{"formula": "NaP2S6Sc", "sg": "Fdd2", "xc": "HSE06", "calculated E_g^dir [eV]": 3.81}